1. gas-phase reaction GeH3(vinyl) → GeH4 + C2H2: PBE0-D3(BJ) magnitude of the transition state's imaginary frequency 675 cm-1, C-H distance in the transition state (breaking bond) 1.276 Å, Ge-C distance in the transition state (breaking bond) 2.964 Å, Ge-H distance in the transition state (forming bond) 1.716 Å
2. wurtzite-type ZnO with magnesium on 25% of the cation sites, segregated to every second (0001) plane, unstressed, Zn36Mg12O48 simulation cell, collective (uniform) polarization switching through a layered hexagonal intermediate structure: DFT (PBEsol) (remark: not checked against measurements) switching barrier 74.2 meV per formula unit, energy of the reversed state relative to the start, with the dopants left in place 0.1 meV per formula unit
3. alpha-quartz SiO2 (P3221), C on O's site next to interstitial Cu, charge 0, spin 1/2, about C1 symmetry, nucleus: Cu with 1 C at 1.82 Å and 1 O at 1.94 Å, part of the defect, 1.82 Å from the atom with the most spin: r2SCAN on HSE06 geometries (remark: not checked against measurements) quadrupole coupling eQVzz/h of ⁶³Cu 54.1 MHz
4. gas-phase dissociation Ga(allyl)Me2 → GaMe2 + allyl: CCSD(T)//ωB97X-D3(BJ) (remark: not checked against measurements) bond dissociation energy at 0 K 2.65 eV
5. O_i in a-In-Ga-Zn-O (In:Ga:Zn = 1:3:6), where, in charge state 0, a peroxide bond joins an O with 1.96 and 1.98 Å bonds to Zn and an O with 2.01 and 2.07 Å bonds to Zn, EF at the conduction band bottom, referenced to half the energy of O2: r2SCAN meta-GGA (remark: a learned potential made the glass; not checked against measurements, and a related check on crystals missed; a single hole may be bound too weakly; one site in one model) formation energy (charge -1) -0.30 eV
6. Ru (0001), bare, reaction [C5HF6O2]* + HfCl4 → Cl* + [C5HF6O2]HfCl3* at a full inhibitor layer of hexafluoroacetylacetone (enol) (bound by Hhfac → C5HO2F6* + ½ H2; 2.5 per nm²), simulation cell cross-section 1.57 nm²: r2SCAN+rVV10 (remark: not checked against measurements; from a constrained structure, not a true saddle; the top may be a constrained point on the way into the layer) transition-state energy (relative to the separated reactants) 0.24 eV
7. bcc Mo(110) / 9 atomic planes of O-terminated monoclinic MoO2(010) / bcc Mo(110) junction, films in order from the bottom, supercell of 12/3/12 surface cells, strained ≤ 2.8% to match, close-packed rows of each film at 12° then 12° to those of the film below: r2SCAN + Landauer transport (remark: this method missed its lab check on sharp joins of pure metals; an idealized interface; a layer is distorted or partly rebuilt; a lower structure may exist) specific resistance of one spin channel alone (spin up) 9.78 fΩ m², specific resistance of one spin channel alone (spin down) 9.41 fΩ m²
8. rhombohedral-stacked bilayer BN (Ab Bc from bottom to top), vertical pressure Pz = 4 GPa, site labels in bottom-up order, uppercase anions: r2SCAN+rVV10 (remark: not checked against measurements) interlayer spacing between the facing atomic planes 3.049 Å, electrostatic potential step (vacuum above minus below) 210.9 mV, interlayer shear mode of rigid layers 51.8 cm-1, interlayer breathing mode of rigid layers 134.3 cm-1, mean electrostatic potential at the upper layer's atoms minus the lower's 205.4 mV, electron transfer from the lower layer to the upper -5.99 ×10¹² cm⁻²